DFT results

formula, system, functional, remark, result
CH3CH2C(O)CHCHCCHCH* + O* -> CH3CH2C(O)CCHCCHCH* + OH* on Mo (110), -, r2SCAN+rVV10//rev-vdW-DF2, not checked against measurements, reaction energy for separately adsorbed reactants and products 0.55 eV
bare Ru(0001), "reaction Ru(EtCp)2 → C14H17Ru* + H* (by C-H scission; Ru(EtCp)2 = bis(ethylcyclopentadienyl)ruthenium) at a full inhibitor layer of acetylacetone (enol) (bound by Hacac → C5H7O2* + ½ H2; 2.5 per nm²), 1.57 nm² cell", rev-vdW-DF2//r2SCAN+rVV10, "not checked against measurements; the inhibitors move aside, over an unknown barrier", ΔEr for forming the adsorbed products from the non-interacting reactants -0.28 eV